DFT results

A (201)-oriented surface of lead samarium zirconium oxide (PbSm₂ZrO₇) (space group P4₁22) was studied in r2SCAN (remark: may be polar), where its specific surface energy equals 1.23 J m⁻².

the (001) ordered GeTe₀.₅Se₀.₅ surface (space group P2/m) was studied in r2SCAN, where its specific surface energy equals 0.03 J m⁻².

Within LDA, a (112)-oriented surface of V₃WRe₅Al intermetallic (space group I4/mmm) is found to have a specific surface energy of 3.89 J m⁻².

The (110) surface of Mn3Co4Al (space group I4/mmm) was studied in r2SCAN, where its specific surface energy equals 2.24 J m⁻².